DFT results

CrPt₁₂Zn₃ (P4/mmm)
functional: r2SCAN+rVV10
density of states within about 0.4 eV of the Fermi level: 0.781 states/eV per atom
spin polarisation near the Fermi level: 13.42 %
largest spin moment on one atom: 2.959 μB

TlPtF₃ (Pm3̄m)
functional: DFT (PBEsol)
volume: 16 Å³/atom

Sc₂In₂N₃F₃ (C2)
functional: DFT (PBEsol)
mean electron effective mass: 0.37 m_e

LuCu₅ (P6/mmm), on the lattice of LuNi5
functional: WC
density of states within about 0.2 eV of the Fermi level: 0.499 states/eV per atom

Al4PSb3 (R3m)
functional: BLYP
volume: 29 Å³/atom

BiNi₂GaO₆ (R3), -3.6% biaxial strain in the (11-20) plane
functional: hybrid DFT (HSE06)
calculated band gap: 1.0 eV

MoPt4Ni3 (I4/mmm), at 3 GPa
functional: GAM
density of states within about 0.2 eV of the Fermi level: 1.341 states/eV per atom

Ti₃Ru₅Al₂ (P4/mmm)
functional: DFT (r2SCAN)
formation energy: -0.8 eV/atom

MgPtGa (P6₃/mmc)
functional: DFT (PBEsol)
formation energy: -0.7 eV/atom

Ni₃C (R3̄c)
functional: rSCAN
density of states within about 0.2 eV of the Fermi level: 0.621 states/eV per atom

CrIr (P4/mmm), on the lattice of VIr
functional: r2SCAN+SOC
net magnetic moment: 1.2 μB/atom

InSe, atomically thin sheet, -0.8% uniaxial strain along a shortest lattice vector
functional: vdW-DF-C09
ionization energy: 5.9 eV